| formula | case | method | Wiberg bond order between the central As and the leaving O | partial charge on the central As from IAO population analysis [e] | intrinsic atomic orbital (IAO) charge of the departing oxygen [e] | E(HOMO) [eV] | E_LUMO (possibly a diffuse state) [eV] |
|---|---|---|---|---|---|---|---|
| As(OH)₂-OAs(OH)₂ in water | before the bond indicated by the dash is attacked | ωB97M-V/SMD//B3LYP-D4 | 0.78 | 1.36 | -0.90 | -9.560 | 1.063 |